Crystal, Space group, System, Method, Remark, Result
zinc gallium tin nitride (ZnGa2SnN4), #7, -, r2SCANh, -, calculated Eg 2.04 eV
technetium gallium aluminum germanide (Tc2GaAlGe2), #99, -, r2SCAN, -, cell volume per atom 14.2 Å^3/atom
ditantalum silicide (Ta2Si), #140, -, PBEsol, -, cell volume per atom 15.8 Å^3/atom
magnesium zinc arsenide (MgZn2As2), #137, spin polarization neglected, HSEsol, -, calculated Eg 0.92 eV
silver iridium sulfide (AgIr2S4), #12, -, HSE06, -, formation enthalpy -0.47 eV/atom
Na2LiMgB6C6, #149, -, linear response in PBEsol, -, dimensionless e-ph coupling constant 0.75
PbLaBi3Nb2O11Te, #4, -, r2SCAN, -, crystal density 8.19 g cm⁻³; cohesive energy 5.32 eV/atom
KBa11Ru3OsH24O3F, #6, -, r2SCAN, -, E 69 GPa
lithium yttrium magnesium phosphide (Li4YMgP3), #160, -, TASK, -, calculated difference between the minimum direct gap and the fundamental gap with the TASK functional 0.83 eV
thallium metaphosphate (TlPO3), #62, -, r2SCAN+rVV10, -, bulk modulus 30 GPa
Ni-Pt-In compound NiPt2In6, #139, -, "r2SCAN, for the best-conducting or the mean polarisation", -, lowest plasmon energy ħω_p (highest-conductivity or averaged polarization) 12.81 eV
Ta-Ni-Be compound Ta3Ni2Be7, #166, -, r2SCAN, -, formation enthalpy -0.29 eV/atom
HfNb3C3N, P4/mmm, -, r2SCAN, -, cell volume per atom 11.4 Å^3/atom
HfGaSb, P4/nmm, (001) surface, r2SCAN+rVV10, -, surface energy per unit area 0.78 J/m²
lithium silver gallium telluride (LiAgGa2Te4), #121, -, r2SCAN+rVV10, -, bulk modulus 40 GPa
potassium copper vanadium oxide (K2CuV2O7), #113, (101) facet, r2SCAN+rVV10, perhaps lowered by a distortion, surface energy per unit area 0.53 J/m²
copper iron selenide (CuFeSe2), #115, -, HSEsol, -, calculated Eg 1.27 eV
magnesium vanadium oxide (Mg4VO5), #194, -, r2SCAN+U, without scattering by spins, directionally averaged isotopically pure lattice thermal conductivity κ_lat at 300 K from the Boltzmann transport equation with r²SCAN+U 28.50 W/(m K)
Ca-Mg-Pd compound CaMg5Pd, #63, -, r2SCAN, -, bulk modulus 44 GPa
ordered SiTe0.5S1.5, #4, -, r2SCAN+rVV10, -, crystal density 2.96 g cm⁻³; energy relative to competing phases 24 meV per atom; cohesive energy 4.12 eV/atom
Sc2VMoC4, R-3m, -, linear response in PBEsol, -, dimensionless e-ph coupling constant 0.45
Co-Ni-Be compound CoNiBe6, #123, -, r2SCAN, -, bulk modulus 154 GPa
Au-Hg compound Au3Hg, #51, -, r2SCAN, -, "rms Fermi velocity 10.00 10⁵ m/s; plasma frequency ωp along a 5.98 eV; ħω_p,b 5.10 eV; c-axis plasma energy ħω_p 6.80 eV"
Cs-Au-Zn compound CsAu2Zn2, #139, (001) facet, r2SCAN, -, work function φ 1.63 eV
CuAl2-type Ta2Ni, I4/mcm, "(101) surface, no spin", r2SCAN, -, work function φ 4.34 eV
potassium bismuth titanium oxide (KBiTi2O6), #107, -, r2SCAN, -, formation enthalpy -2.66 eV/atom
MgSi2B2O8, #62, -, r2SCAN, -, crystal density 3.01 g cm⁻³; energy relative to competing phases 54 meV per atom; cohesive energy 6.38 eV/atom
lanthanum molybdenum oxide (La7Mo7O30), #2, -, Boltzmann equation in r2SCAN+U, without scattering by spins, κ_lat anisotropy ratio (max/min) at 300 K from BTE calculations using r2SCAN with a Hubbard U correction 1.30; smallest principal value of the lattice thermal conductivity tensor at 300 K from the Boltzmann transport equation with r²SCAN+U 1.64 W/(m K); mean phonon thermal conductivity κph at 300 K calculated using r2SCAN with a Hubbard U correction 1.88 W/(m K)
Nb4C3O2, P-3m1, -, r2SCAN, -, cell volume per atom 11.8 Å^3/atom
Y4CON2, #166, -, PBEsol, -, cell volume per atom 14.7 Å^3/atom
BiSbS3, P21/m, -, r2SCAN, -, cell volume per atom 29.7 Å^3/atom
calcium aluminum carbide (Ca2Al3C4), #166, -, r2SCAN, -, formation enthalpy -0.29 eV/atom